When CuIn$_2$Sc$_6$ (P$\bar{6}$2m) is calculated with r2SCAN, the density of states at the Fermi energy is 0.59 per eV per atom.
When BiCoGaLa$_2$ (P4/mmm) is calculated with r2SCAN+rVV10, the free-carrier plasma energy without interband screening is 3.71 eV, the lowest of the three principal unscreened plasma energies is 3.42 eV, the energy of the lowest-lying plasmon is 13.12 eV, the solar absorptivity of the opaque material is 49 %, the fraction of daylight transmitted by a 10-nm-thick film is 24 % and the width of the photon-energy range with hyperbolic dispersion is 0.00 eV.